{"formula": "non-crystalline In-Zn oxide of metal composition In:Zn = 5:1", "case": "H atom (neighbours Zn at 1.75 Å (which has 3 O), In at 2.20 Å (4 O); nearest O at 2.38 and 2.74 Å) at interstitial H (charge 0; as H on metal; nearest metals Zn at 1.8 Å, In at 2.2 Å, In at 2.8 Å, In at 3.0 Å and Zn at 3.1 Å)", "xc": "HSE06 on r2SCAN geometries", "remark": "a learned potential made the glass; the structure isn't a minimum in HSE06; this form is never the stable one in HSE06", "s-projected atomic spin population (PAW sphere) [electrons]": 0.212}